## single F-for-O substitution in an amorphous oxide with cation composition In:Ga:Zn = 1:1:4, at an O site with original Zn–O bonds of 1.97 and 1.97 Å and In–O bonds of 2.08 and 2.48 Å, E_F at the CBM, referenced to ½F2 and ½O2
HSE06 (relaxed in HSE06) results
remark: a learned potential made the glass; not checked against measurements; one site in one model
charged-state formation energy (q = +1): -1.18 eV
charged-state formation energy (q = -1): 0.56 eV

## atomic Si adsorbed on Si-terminated NiSi2(111)
RPBE//rev-vdW-DF2 results
remark: the same calculation in rev-vdW-DF2 missed its lab check
formation energy relative to SiH4(g) and H2(g): 0.02 eV

## ring species cyclo[CCCHCHCH] adsorbed on Si-terminated PtSi(011), axes ordered b < a < c
RPBE//rev-vdW-DF2 results
remark: the same calculation in rev-vdW-DF2 missed its lab check
formation energy relative to CH4(g) and H2(g): 7.08 eV

## O_i in amorphous In2O3, at a site where it rests at charge 0 as a peroxide ion, with O bonded to In at 2.18 Å, In at 2.49 Å, In at 2.54 Å, and O bonded to In at 2.11 Å, In at 2.36 Å, In at 2.45 Å, Fermi level at the conduction band minimum, against ½O2
HSE06 (relaxed in HSE06) results
remark: a learned potential made the glass; not checked against measurements, and a related check on crystals missed; one site in one model
charged-state formation energy (q = 0): 1.14 eV
charged-state formation energy (q = -2): -0.82 eV

## Mo(N(CH3)2)2(NH) adsorbed on Mo/N-terminated β-Mo2N(001)
rev-vdW-DF2 results
remark: this method missed its lab check
E_f (vs. Mo(s), CH4(g), NH3(g), H2(g)): 1.50 eV

## F dopant at the O site of amorphous In-Ga-O with cation ratio In:Ga = 2:1, Fermi level at the conduction band edge, reference states ½F2 and ½O2, oxygen site with original nearest neighbors Ga (1.90 Å) and In (2.03, 2.18 Å)
DD-PBE0 results
remark: a learned potential made the glass; not checked against measurements; one site in one model
charged-state formation energy (q = +1): -1.08 eV

## an O vacancy near the interface of amorphous SiO2 on amorphous InGaZnO4, 1.2 Å into the amorphous InGaZnO4 from interface 2, at a site bonded to 3 In, Fermi level at the VBM of amorphous InGaZnO4, against O2 molecules
HISS results
remark: one site in one model; not converged with the cell's size; an unsure charge correction; not checked against measurements
ΔH_f (q = -2): 11.06 eV

## interstitial H near the interface of HfO2/SiO2 on Si(001), 1.0 Å into the Si from interface 1, the upper (001) face of Si against SiO2, bonded to 2 Si at charge +1, bonded to 1 Si at charge -1, Fermi level at the VBM of Si, against H2 molecules
r²SCAN results
remark: one site in one model; not checked against measurements
ΔH_f (q = +1): 0.73 eV

## SiF adsorbed on Ir(211)
r2SCAN+rVV10//rev-vdW-DF2 results
remark: the same calculation in rev-vdW-DF2 missed its lab check
formation energy E_f with respect to gaseous HF, SiH4 and H2: -4.48 eV

## Ti(HF)NF on N/Ti-terminated TiN(100)
rev-vdW-DF2 results
remark: this method missed its lab check; some starts fell apart, so it may be short-lived
E_f (vs. Ti(s), HF(g), NH3(g), H2(g)): -2.20 eV

## N dopant at the O site of amorphous In-Ga-O with cation ratio In:Ga = 1:1, O site, d(O–Ga) = 1.88, 1.93 Å and d(O–In) = 2.17 Å in the pristine structure, E_F = E_CBM, chemical potentials from ½N2 and ½O2
HISS results
remark: a learned potential made the glass; not checked against measurements, and a related check on crystals missed; a single hole may be bound too weakly; one site in one model
charged-state formation energy (q = 0): 5.07 eV

## cyclo-C(CH2)CHCHCHCHCH adsorbed on Mo(110)
r2SCAN+rVV10//rev-vdW-DF2 results
remark: the same calculation in rev-vdW-DF2 missed its lab check
formation energy relative to CH4(g) and H2(g): 4.88 eV